Relaxed structures from a DFT study of randomly placed interstitial C atoms in TiAl (P4/mmm); 5.9 per 100 lattice sites

They can include metastable forms, forms that only their symmetry keeps from distorting, and reference structures, such as a clean host or a free molecule. Many lattices were held, and may come from another functional. Learned potentials proposed many of the starting structures, and made any amorphous part.

A periodic cell (102 Al, 12 C and 102 Ti atoms), relaxed in PBEsol with the lattice free:
216
Lattice="-0.0071 11.357 -7.9855 -14.214 -2.8344 -3.9983 -5.6851 8.5226 11.9801" pbc="T T T"
Ti -12.841 7.093 -10.037
Al -14.219 2.893 -7.983
Al -14.215 5.7 -7.989
Al -11.406 5.693 -7.995
Al -14.216 8.509 -7.999
Al -11.43 8.51 -8.013
Al -8.604 8.508 -7.96
Al -5.672 8.498 -8.028
Al -14.19 11.322 -7.994
Al -11.395 11.334 -8.012
Ti -7.191 9.96 -6.05
Ti -12.817 1.493 -5.981
Ti -12.8 4.3 -5.969
Ti -9.97 4.296 -5.965
Ti -15.629 7.091 -5.977
Ti -12.801 7.107 -5.971
Ti -9.999 7.107 -6.002
Ti -7.179 7.065 -6.005
Ti -4.215 7.073 -5.986
C -5.699 8.52 -6.002
Ti -15.611 9.888 -5.986
Ti -12.791 9.916 -5.976
Ti -10.003 9.917 -6.006
Ti -1.401 9.942 -6.001
Ti -4.212 9.967 -6.03
Ti -15.514 12.701 -5.976
Ti -12.744 12.729 -5.98
Ti -9.964 12.709 -5.983
Ti -7.118 12.743 -6.024
Ti -1.421 12.766 -5.998
Al -14.235 0.031 -4.01
Al -11.423 0.061 -4.017
Al -14.216 2.863 -3.985
Al -11.384 2.878 -3.988
Al -8.544 2.892 -3.991
Al -5.694 2.903 -3.999
Al -14.211 5.687 -3.975
Al -11.377 5.699 -3.964
Al -8.545 5.697 -3.97
Al -5.694 5.679 -3.989
Al -2.834 5.705 -3.986
Al -14.207 8.502 -3.969
Al -11.379 8.508 -3.957
Al -8.567 8.508 -3.974
Al -5.693 8.516 -3.969
Al -2.814 8.525 -3.994
Al -17.037 11.297 -4.007
Al -14.185 11.308 -3.968
Al -11.366 11.313 -3.957
Al -8.545 11.315 -3.988
Al -5.684 11.336 -4.017
Al -2.828 11.338 -4
Al -17.033 14.146 -3.961
Al -14.163 14.137 -3.968
Al -11.366 14.13 -3.97
Al -8.55 14.103 -4.006
Al -5.667 14.107 -4.006
Al -2.789 14.125 -3.984
Ti -12.836 -1.422 -2.055
Ti -10.037 -1.385 -2.077
Ti -7.178 15.49 -2.054
Ti -7.129 -1.408 -1.997
C -5.664 0.044 -2.013
Ti -15.581 1.418 -1.968
Ti -12.793 1.422 -2.01
Ti -9.987 1.446 -2.025
Ti -7.145 1.504 -2.012
Ti -4.217 1.511 -2.006
Ti -15.592 4.268 -1.955
Ti -12.791 4.251 -2.002
Ti -9.951 4.262 -1.972
Ti -7.101 4.293 -1.951
Ti -4.251 4.305 -1.976
Ti -1.428 4.296 -2.001
Ti -15.638 7.104 -2.002
Ti -12.805 7.085 -1.957
Ti -7.096 7.111 -1.976
Ti -4.254 7.116 -2.001
Ti -1.413 7.119 -1.985
Ti -15.647 9.917 -1.996
Ti -7.097 9.921 -2.009
Ti -4.261 9.926 -2.023
Ti -15.641 12.727 -2.037
Ti -12.781 12.734 -1.958
Ti -9.936 12.747 -1.962
Ti -7.094 12.71 -2.005
Ti -4.251 12.715 -1.995
Ti -12.728 15.565 -1.971
Ti -9.95 15.589 -2.038
Ti -4.237 15.556 -2.027
Ti -9.951 7.094 -1.92
Ti -12.803 9.917 -1.938
Ti -9.942 9.925 -1.932
Al -17.113 14.153 -0.057
Al -8.585 0.016 -0.027
Al -5.684 0.028 0.016
Al -2.81 0.017 -0.028
Al -14.154 2.824 0.01
Al -11.375 2.806 -0.007
Al -8.544 2.815 0.002
Al -5.66 2.855 0.002
Al -2.816 2.865 0.002
Al -11.404 5.626 0
Al -16.999 5.745 0.04
Al -14.209 5.675 0.016
Al -8.535 5.667 -0.026
Al -5.636 5.701 -0.043
Al -2.799 5.701 0.015
Al -14.258 8.51 0.011
Al -11.395 8.494 -0.024
Al -8.489 8.532 0.015
Al -5.657 8.546 0.018
Al -2.83 8.523 0.016
Al -17.057 8.553 0.007
Al -5.669 11.337 0
Al -2.837 11.33 0.003
Al -17.082 11.363 -0.029
Al -14.265 11.358 -0.014
Al -11.373 11.377 -0.036
Al -8.487 11.358 0.006
Al -5.689 14.14 -0.021
Al -14.238 14.161 -0.029
Al -11.347 14.2 -0.004
Al -8.514 14.187 -0.017
Al -17.141 17.037 0.006
Al -14.207 17.034 -0.005
Al -11.334 17.028 -0.012
Al -5.741 16.976 0.03
Ti -15.726 15.553 1.925
Ti -4.275 15.567 1.926
Ti -4.247 1.409 1.959
C -16.968 2.809 2.004
Ti -12.779 4.198 2.039
Ti -10.007 4.152 2.002
Ti -7.048 4.219 2.024
Ti -15.537 4.3 2.048
C -8.534 5.617 2.01
C -5.596 5.681 1.973
Ti -12.867 7.022 2.025
Ti -9.992 7.056 1.991
C -11.435 8.511 2.011
Ti -18.488 10.017 1.991
Ti -15.686 9.972 1.998
Ti -12.845 9.983 1.996
Ti -9.966 9.962 1.987
Ti -7.074 9.98 2.033
Ti -4.247 9.973 2.041
C -11.386 11.433 1.998
Ti -18.495 12.803 1.981
Ti -15.7 12.766 1.974
Ti -12.876 12.846 1.987
Ti -7.074 12.79 1.987
Ti -4.262 12.768 1.984
Ti -9.894 12.863 1.987
Ti -12.775 15.598 1.979
Ti -9.927 15.627 2.018
Ti -7.112 15.614 1.954
C -14.282 17.017 2.012
Ti -9.905 18.432 2.014
Ti -4.145 4.213 2.058
Ti -7.083 7.092 2.061
Ti -15.641 7.161 2.054
Ti -4.159 7.163 2.078
Al -17.061 5.738 3.942
Al -5.699 17.035 3.95
Al -11.378 5.636 4.016
Al -8.569 5.64 4.031
Al -5.656 5.633 3.992
Al -14.189 5.687 3.965
Al -2.753 5.673 3.981
Al -11.39 8.533 4.042
Al -17.075 8.609 4.016
Al -14.25 8.576 4.019
Al -8.555 8.578 3.998
Al -5.658 8.591 3.965
Al -17.083 11.409 4.006
Al -14.273 11.401 4.005
Al -11.392 11.411 4.034
Al -8.518 11.413 3.988
Al -5.679 11.43 3.996
Al -14.271 14.196 3.984
Al -11.376 14.214 3.994
Al -8.499 14.224 3.985
Al -5.681 14.224 3.972
Al -8.488 17.043 3.974
Ti -18.571 4.217 5.891
Ti -7.138 7.119 5.93
Ti -18.573 7.184 5.947
Ti -15.646 4.261 5.974
C -5.734 5.612 6.01
C -17.126 5.696 5.968
C -14.169 5.688 5.961
Ti -15.645 7.121 6.026
Ti -9.958 7.105 5.953
Ti -4.287 7.063 6.007
Ti -12.73 7.172 6.017
C -5.702 8.599 5.982
Ti -15.662 10.014 6.01
Ti -12.811 10.004 5.986
Ti -9.987 9.981 5.971
Ti -7.166 10.066 5.98
Ti -4.237 10.061 6.027
Ti -12.812 12.794 5.968
Ti -9.959 12.793 5.962
Ti -7.104 12.853 5.996
Ti -7.075 15.649 5.978
Al -11.357 8.574 7.943
Al -8.549 5.665 7.957
Al -14.237 8.593 7.974
Al -8.551 8.554 7.958
Al -5.738 8.571 8.003
Al -8.548 11.423 7.974
Al -5.712 11.453 7.987
Ti -7.13 7.112 9.91
Ti -7.131 9.973 9.938
Al -5.73 8.525 11.941

A periodic cell (102 Al, 12 C and 102 Ti atoms), relaxed in PBEsol with the lattice free:
216
Lattice="0.0058 8.511 -12.0106 -14.2062 -2.8489 -4.005 -5.6695 11.3395 8.0038" pbc="T T T"
Ti -12.803 7.048 -13.963
Ti -9.889 6.968 -13.984
Al -11.358 5.565 -12.054
Al -14.241 5.589 -12.018
Al -8.492 5.589 -12.006
Al -14.276 8.522 -11.996
Al -11.334 8.506 -12.021
Al -8.509 8.513 -12.029
Al -5.713 8.518 -11.993
Al -2.821 8.488 -12.001
Ti -4.337 7.016 -10.066
Ti -15.68 7.085 -10.085
Ti -12.805 7.077 -10.071
Ti -7.112 7.116 -10.055
Ti -15.667 9.923 -10.059
Ti -12.848 10.013 -10.099
Ti -9.908 10.018 -10.081
Ti -7.107 9.962 -10.074
Ti -4.333 9.981 -10.072
Ti -12.771 12.765 -10.052
Ti -12.841 4.128 -10.012
Ti -9.931 4.126 -9.995
Ti -7.106 4.272 -9.959
C -11.381 5.594 -10.024
Ti -1.411 7.017 -10.041
Ti -9.952 7.076 -10.042
C -2.909 8.464 -9.984
C -11.378 8.56 -10.002
Ti -1.494 9.923 -10.024
Ti -15.616 12.717 -9.992
Al -14.164 0.008 -7.966
Al -14.215 2.823 -7.984
Al -11.388 2.782 -7.967
Al -8.558 2.814 -7.973
Al -11.391 5.642 -7.982
Al -14.249 5.665 -8.041
Al -8.537 5.701 -8.022
Al -5.684 5.718 -8.014
Al -2.813 5.663 -8.015
Al -14.241 8.508 -8.049
Al -11.377 8.543 -7.987
Al -8.513 8.55 -8.043
Al -5.717 8.538 -8.043
Al -2.876 8.506 -7.977
Al -17.03 11.299 -8.012
Al -14.194 11.316 -8.026
Al -11.357 11.364 -8.023
Al -8.525 11.359 -8.027
Al -5.7 11.361 -8.03
Al -2.912 11.383 -8.025
Al -17.019 14.111 -7.987
Al -14.174 14.101 -7.996
Al -11.331 14.133 -7.988
Al -8.501 14.155 -7.991
Al -5.674 14.174 -8.002
Al -19.832 16.953 -7.991
Ti -12.807 7.105 -6.077
Ti -9.955 7.119 -6.075
Ti -7.143 1.413 -5.985
C -5.689 2.888 -5.963
Ti -15.655 4.286 -6.031
Ti -12.815 4.27 -6.013
Ti -9.98 4.277 -6.018
Ti -7.149 4.346 -6.045
Ti -4.206 4.328 -6.016
Ti -1.36 4.277 -5.993
Ti -15.63 7.094 -6.028
Ti -4.277 7.137 -6.041
Ti -1.458 7.08 -6.029
Ti -7.112 7.159 -6.023
Ti -15.61 9.898 -6.019
Ti -12.783 9.916 -6.04
Ti -9.944 9.94 -6.042
Ti -7.111 9.949 -6.01
Ti -4.288 9.94 -6.036
Ti -18.427 12.697 -6.01
Ti -15.596 12.689 -6.012
Ti -12.763 12.714 -5.972
Ti -9.929 12.737 -5.979
Ti -7.094 12.741 -6.008
Ti -4.273 12.757 -6.001
Ti -18.427 15.508 -5.967
Ti -15.596 15.495 -5.991
Ti -12.754 15.516 -6.007
Ti -9.902 15.528 -5.974
Ti -7.062 15.536 -5.985
Ti -4.236 15.576 -5.988
Ti -12.813 18.361 -6.03
Ti -12.801 1.417 -5.93
Ti -9.969 1.431 -5.946
Al -11.383 2.897 -4.056
Al -8.53 5.742 -4.052
Al -14.225 0.024 -4.03
Al -11.358 -0.023 -4.049
Al -8.531 -0.005 -3.998
Al -14.253 2.901 -4.013
Al -8.535 2.904 -4.032
Al -5.684 2.913 -3.96
Al -2.78 2.897 -3.992
Al -14.223 5.713 -4.032
Al -11.38 5.743 -4.048
Al -5.682 5.748 -4.037
Al -2.836 5.714 -4.016
Al -17.012 8.487 -4.002
Al -14.192 8.503 -4.014
Al -11.365 8.519 -4.029
Al -8.528 8.537 -4.028
Al -5.688 8.542 -4.024
Al -2.855 8.534 -4.034
Al -17.01 11.284 -3.998
Al -14.189 11.292 -3.991
Al -11.351 11.296 -3.99
Al -8.507 11.327 -3.994
Al -5.674 11.339 -4.006
Al -2.842 11.34 -4.031
Al -17.021 14.073 -4.005
Al -14.194 14.106 -3.99
Al -11.34 14.127 -4.038
Al -8.474 14.131 -3.987
Al -5.651 14.14 -3.996
Al -8.479 16.944 -4.008
Al -11.365 16.955 -4.022
Al -5.626 16.957 -3.99
Ti -7.089 4.336 -2.063
Ti -4.271 4.322 -2.053
C -11.312 -0.053 -2.039
C -14.268 0.019 -2.007
C -5.716 -0.002 -2.015
Ti -12.747 1.413 -1.993
Ti -4.236 1.423 -2.036
Ti -15.726 1.495 -2.027
Ti -9.925 1.458 -2
Ti -7.149 1.489 -2.047
Ti -1.33 1.469 -1.977
C -11.351 2.94 -2.022
Ti -15.673 4.3 -2.026
Ti -1.425 4.316 -1.971
Ti -12.838 4.37 -2.029
Ti -9.892 4.395 -2.032
Ti -15.6 7.093 -1.98
Ti -12.773 7.131 -1.985
Ti -9.937 7.145 -2.029
Ti -7.105 7.126 -2.036
Ti -4.274 7.13 -2.025
Ti -18.395 9.892 -1.978
Ti -15.597 9.893 -1.955
Ti -12.772 9.885 -1.965
Ti -9.929 9.892 -1.976
Ti -7.083 9.925 -1.992
Ti -4.247 9.93 -2.023
Ti -18.439 12.685 -1.981
Ti -15.635 12.683 -1.974
Ti -12.813 12.694 -1.959
Ti -7.042 12.74 -1.968
Ti -4.225 12.738 -2.011
C -11.34 14.134 -2.019
Ti -7.034 15.545 -2.001
Ti -9.87 15.58 -1.975
Ti -9.868 12.688 -1.944
Al -14.269 2.894 -0.035
Al -11.363 2.914 0.007
Al -8.491 2.915 -0.035
Al -5.704 2.908 -0.047
Al -2.885 2.899 -0.036
Al -17.035 5.644 0.008
Al -14.208 5.664 0.004
Al -11.342 5.72 -0.013
Al -8.496 5.713 -0.016
Al -5.689 5.711 -0.029
Al -2.876 5.729 -0.027
Al -17.025 8.477 0.036
Al -14.184 8.485 0.001
Al -11.317 8.496 0.022
Al -8.487 8.484 0.01
Al -5.659 8.513 -0.008
Al -2.841 8.538 -0.015
Al -17.033 11.313 0.048
Al -14.208 11.318 0.046
Al -11.354 11.295 0.027
Al -8.455 11.302 -0.026
Al -5.611 11.325 0.012
Al -5.623 14.147 0.011
Al -11.343 14.176 0.017
Al -8.442 14.184 0.019
Al -5.659 16.964 -0.009
Ti -9.934 4.297 1.958
Ti -7.107 4.276 1.997
Ti -4.315 4.303 1.975
Ti -18.424 7.041 2.02
Ti -15.639 6.987 2.023
Ti -12.707 7.023 2.026
Ti -9.892 7.055 2.027
Ti -7.084 7.06 2.011
Ti -4.269 7.103 1.993
C -14.195 8.46 2.035
Ti -6.992 9.85 2.045
Ti -15.644 9.932 2.048
Ti -4.199 9.922 2.019
C -8.446 11.311 1.978
Ti -9.905 12.764 2.036
Ti -6.986 12.781 2.043
Ti -9.901 9.842 2.066
Ti -18.439 9.885 2.068
Ti -12.728 9.904 2.057
Al -2.876 5.694 3.995
Al -17.037 8.423 4.032
Al -11.32 8.427 4.037
Al -8.47 8.439 4.035
Al -5.63 8.464 4.029
Al -11.358 11.317 3.967
Al -8.432 11.324 3.997
Al -5.596 11.328 4.033
Al -14.191 8.419 4.056
Ti -9.905 9.905 6.011
Ti -6.993 9.854 6.027
C -8.436 11.333 6.007

A periodic cell (102 Al, 12 C and 102 Ti atoms), relaxed in PBEsol with the lattice free:
216
Lattice="11.3638 8.5041 -3.9953 -5.6948 11.3554 7.9899 8.529 -2.8442 11.983" pbc="T T T"
Ti 9.932 7.104 -1.97
Ti 9.969 9.942 -2.011
Al 2.81 2.83 -0.008
Al 5.632 5.644 -0.023
Al 8.545 5.662 -0.022
Al 5.663 8.556 0.037
Al 8.549 8.561 0.008
Al 11.34 8.557 0.008
Al 8.517 11.367 0.013
Al 8.504 14.182 0.017
Ti 4.229 1.431 1.995
Ti 1.396 1.456 1.994
Ti 4.141 4.22 2.034
Ti 10.005 4.224 2.007
Ti 1.356 4.258 2.031
Ti 7.083 4.262 2.004
C 5.603 5.686 2.01
C 8.555 5.69 2.01
Ti 1.362 7.093 2.008
Ti 7.081 7.118 1.969
Ti 10.005 7.145 2.008
Ti 12.77 7.116 1.976
Ti 4.153 7.159 2.012
Ti 12.766 9.921 2.03
Ti 4.246 9.979 1.979
Ti 7.083 9.968 1.98
Ti 9.927 9.959 2.039
Ti 7.072 12.77 2.004
Ti 9.885 12.768 2.03
Ti 7.07 15.588 2.019
Al 2.81 0.039 3.992
Al 2.795 2.824 4.014
Al 5.658 2.832 3.992
Al -0.038 2.852 4.014
Al 8.546 2.858 4.005
Al -0.064 5.688 4.015
Al 2.77 5.694 3.977
Al 5.667 5.703 4.045
Al 8.551 5.691 4.049
Al 11.396 5.666 4.018
Al -0.028 8.527 4.007
Al 8.502 8.534 3.995
Al 11.371 8.488 4.014
Al 14.219 8.491 3.993
Al 2.805 8.566 4.008
Al 5.659 8.564 3.994
Al 8.463 11.347 3.996
Al 11.336 11.329 3.963
Al 2.823 11.363 4.002
Al 5.65 11.361 3.995
Al 2.82 14.194 4.009
Al 5.633 14.188 3.998
Al 8.462 14.169 3.996
Al 5.622 17.028 3.988
Al 14.227 5.645 4.052
Ti 4.23 1.413 5.99
Ti 7.069 1.486 5.986
Ti 1.347 4.226 6.023
Ti 4.293 4.225 5.963
Ti 12.82 4.232 6.001
Ti 7.127 4.281 5.964
Ti 9.969 4.275 5.995
C 2.817 5.69 5.999
Ti 12.814 7.05 5.996
Ti -1.471 7.102 6.037
Ti 7.12 7.115 6
Ti 9.953 7.069 5.987
Ti 15.65 7.064 5.991
Ti 1.352 7.154 6.024
Ti 4.291 7.156 5.987
Ti -1.429 9.946 6.041
Ti 7.06 9.942 6.017
Ti 9.881 9.883 5.98
Ti 12.837 9.871 5.98
Ti 1.408 9.975 6.014
Ti 4.247 9.974 6.012
C 11.359 11.322 5.977
Ti 7.044 12.746 5.986
Ti -1.429 12.768 5.99
Ti 1.406 12.775 5.991
Ti 4.233 12.773 5.99
Ti 9.877 12.764 5.985
Ti 1.395 15.579 6.048
Ti 4.206 15.608 6.026
Ti 6.994 15.564 6.005
Ti 9.9 15.611 6.002
C 8.435 17.034 5.953
Ti 6.997 18.507 6.005
Al 8.542 5.667 7.936
Al -2.905 8.528 7.93
Al 5.671 -0.018 7.973
Al 8.542 -0.001 8.013
Al 2.859 2.803 7.972
Al 5.685 2.826 7.968
Al 8.538 2.835 7.97
Al 11.412 2.815 7.985
Al 14.235 2.797 8.002
Al -0.043 5.68 7.993
Al 2.856 5.666 8.006
Al 5.696 5.652 7.962
Al 11.393 5.66 7.976
Al 14.237 5.65 7.954
Al 17.081 5.655 7.975
Al -0.007 8.544 7.962
Al 5.683 8.536 7.96
Al 8.545 8.525 7.976
Al 11.38 8.49 7.96
Al 14.238 8.506 7.97
Al 17.076 8.492 7.962
Al 2.842 8.558 7.993
Al 8.499 11.342 7.979
Al 11.373 11.324 8
Al 14.241 11.314 7.968
Al -2.88 11.385 7.978
Al -0.008 11.385 8.008
Al 2.829 11.377 8.009
Al 5.661 11.372 8.004
Al 8.486 14.144 7.979
Al 11.373 14.128 7.959
Al -0.039 14.166 8.005
Al 2.826 14.164 8.009
Al 5.642 14.156 7.991
Al 5.651 17.029 7.99
Al 8.466 17.019 7.99
Ti 7.12 -1.439 9.931
Ti 7.107 1.381 9.936
Ti 9.949 1.379 9.94
Ti 4.278 4.208 9.936
Ti 1.472 4.253 9.939
Ti 9.985 9.944 9.949
Ti 12.796 9.938 9.946
Ti 9.95 12.727 9.946
Ti 9.957 15.535 9.941
Ti 4.298 1.399 9.971
Ti 12.789 1.381 10.012
Ti 7.084 4.177 9.98
Ti 9.991 4.172 9.973
Ti 12.773 4.2 10.01
Ti 15.677 4.2 10.037
C 8.563 5.632 9.971
C 14.228 5.672 9.992
Ti 4.243 7.043 9.984
Ti 1.477 7.063 9.984
Ti 7.122 7.087 9.975
Ti 9.998 7.121 9.98
Ti 12.779 7.139 9.978
Ti 15.69 7.137 9.975
C 0.022 8.522 9.993
C 5.672 8.541 9.988
Ti -1.456 9.95 9.999
Ti 15.636 9.935 9.98
Ti 1.472 9.987 10.048
Ti 4.232 9.995 10.045
Ti 7.161 9.989 9.991
Ti 12.793 12.706 9.959
Ti 1.404 12.788 10.033
Ti 4.27 12.782 10.031
Ti 7.113 12.763 9.99
Ti 7.073 15.55 9.968
C 8.522 17.009 10.023
Al 2.867 8.464 11.944
Al 8.518 -2.834 11.955
Al 8.523 -0.011 11.954
Al 5.688 2.802 11.971
Al 8.513 2.788 11.977
Al 11.317 2.805 11.996
Al 2.863 5.596 11.969
Al 5.686 5.61 11.969
Al 8.533 5.651 12.006
Al 11.353 5.68 11.985
Al -0.001 8.49 12.021
Al 5.736 8.491 12.016
Al 8.574 8.532 11.983
Al 11.375 8.537 11.983
Al 14.206 8.546 11.983
Al 8.561 11.349 11.984
Al 11.372 11.337 11.979
Al 14.196 11.333 11.986
Al -0.027 11.405 11.979
Al 2.852 11.415 11.962
Al 5.739 11.38 11.997
Al 11.359 14.146 11.975
Al 14.205 14.125 11.988
Al 5.715 14.189 12.001
Al 8.542 14.154 11.987
Al 11.359 16.985 11.975
Ti 7.142 7.07 13.933
Ti 1.436 9.912 13.944
Ti -1.404 9.97 13.936
Ti 12.777 15.582 13.943
Ti 7.091 1.409 13.984
Ti 4.265 4.2 13.993
Ti 7.091 4.237 13.957
Ti 1.399 6.981 13.953
Ti 4.33 6.976 13.96
Ti 9.944 7.095 13.962
C 2.865 8.435 13.972
Ti 4.288 9.917 13.957
Ti 7.154 9.919 13.964
Ti 9.958 9.929 13.999
Ti 12.775 9.937 13.997
C 2.856 11.392 13.976
Ti 4.331 12.844 13.988
Ti 7.156 12.762 13.991
Ti 9.952 12.752 13.987
Ti 12.762 12.753 13.984
Ti 9.949 15.578 13.983
Al 5.694 5.652 15.993
Al 2.851 8.462 16.005
Al 5.724 8.48 15.974
Al 8.527 8.503 15.981
Al 5.725 11.338 15.97
Al 8.533 11.337 15.991
Al 11.358 14.174 15.986
Ti 4.266 9.925 17.919
Ti 4.252 7.087 17.965
